Q: What does HSE give for an O vacancy near the interface of SiO₂ on relaxed Si₀.₇₅Ge₀.₂₅(001) (site in the amorphous SiO₂ film, 3.1 Å off interface 1, CN = 2 (Si)) (remark: one site in one model; shallow levels aren't counted)?
A: The stable charge across the gap of Si0.75Ge0.25 is 0.00 e.